compound & space group & method & result \\
\hline
AgCrHfS4 & Imma & r²SCAN shifted to the HSE06 gap & refractive index n (λ → ∞) 2.87; ion-clamped dielectric constant 8.26; index of refraction at 589 nm 3.36; birefringence in the long-wavelength limit 0.045; Δn(589 nm) 0.162; photon energy at which the direct absorption coefficient reaches 1 μm⁻¹ 1.75 eV \\
K3TlF4 & Amm2 & r²SCAN shifted to the HSE06 gap + spin-orbit coupling & refractive index n (λ → ∞) 1.61; ion-clamped dielectric constant 2.59; index of refraction at 589 nm 1.64; birefringence in the long-wavelength limit 0.002; Δn(589 nm) 0.003; Abbe value 26 \\
LaSeCl & Pnma & r²SCAN+rVV10 shifted to the HSE06 gap & refractive index n (λ → ∞) 2.49; ion-clamped dielectric constant 6.19; index of refraction at 589 nm 2.65; birefringence in the long-wavelength limit 0.082; Δn(589 nm) 0.117; photon energy at which the direct absorption coefficient reaches 1 μm⁻¹ 2.90 eV \\
PdTeO$_3$ & C2/m & r²SCAN+rVV10 shifted to the HSE06 gap & refractive index n (λ → ∞) 2.27; ion-clamped dielectric constant 5.16; index of refraction at 589 nm 2.40; birefringence in the long-wavelength limit 0.224; Δn(589 nm) 0.289; photon energy at which the direct absorption coefficient reaches 1 μm⁻¹ 2.67 eV \\
Na2PtCl2F4 & C2/m, monoclinic & r²SCAN shifted to the HSE06 gap & refractive index n (λ → ∞) 1.65; ion-clamped dielectric constant 2.72; index of refraction at 589 nm 1.69; birefringence in the long-wavelength limit 0.261; Δn(589 nm) 0.307; Abbe value 21 \\
yttrium vanadium oxide (Y$_2$V$_2$O$_7$) & P-1 & r²SCAN+U shifted to the HSE06 gap & refractive index n (λ → ∞) 2.20; ion-clamped dielectric constant 4.84; index of refraction at 589 nm 2.07; birefringence in the long-wavelength limit 0.604; Δn(589 nm) 0.323; photon energy at which the direct absorption coefficient reaches 1 μm⁻¹ 1.71 eV \\
thallium rhodium tin sulfide (Tl$_2$Rh$_2$SnS$_6$) & P-31m & r²SCAN shifted to the HSE06 gap & refractive index n (λ → ∞) 3.08; ion-clamped dielectric constant 9.47; index of refraction at 589 nm 3.82; birefringence in the long-wavelength limit 0.132; Δn(589 nm) 0.043; photon energy at which the direct absorption coefficient reaches 1 μm⁻¹ 1.99 eV \\
C20H22N2O10S2Zn & C2/m & r²SCAN+rVV10 shifted to the HSE06 gap & refractive index n (λ → ∞) 1.78; ion-clamped dielectric constant 3.17; index of refraction at 589 nm 1.84; birefringence in the long-wavelength limit 0.388; Δn(589 nm) 0.455; Abbe value 17 \\
Sr3Cu2Cd2As4 & P-3m1 & r²SCAN shifted to the HSE06 gap & refractive index n (λ → ∞) 3.29; ion-clamped dielectric constant 10.9; index of refraction at 589 nm 3.87; birefringence in the long-wavelength limit 0.301; Δn(589 nm) 0.051; photon energy at which the direct absorption coefficient reaches 1 μm⁻¹ 0.88 eV \\
Bi(CO$_3$)F & P-62m & r²SCAN shifted to the HSE06 gap + spin-orbit coupling & refractive index n (λ → ∞) 2.05; ion-clamped dielectric constant 4.18; index of refraction at 589 nm 2.11; birefringence in the long-wavelength limit 0.212; Δn(589 nm) 0.249; Abbe value 23 \\
RbKSeS & P3m1 & r²SCAN+rVV10 shifted to the HSE06 gap & refractive index n (λ → ∞) 1.85; ion-clamped dielectric constant 3.41; index of refraction at 589 nm 1.91; birefringence in the long-wavelength limit 0.301; Δn(589 nm) 0.343; photon energy at which the direct absorption coefficient reaches 1 μm⁻¹ 2.61 eV \\
barium iron tungsten oxide (Ba$_3$Fe$_2$WO$_9$) & P6$_3$mc & r²SCAN+U shifted to the HSE06 gap & refractive index n (λ → ∞) 2.16; ion-clamped dielectric constant 4.69; index of refraction at 589 nm 2.24; birefringence in the long-wavelength limit 0.001; Δn(589 nm) 0.000; Abbe value 20 \\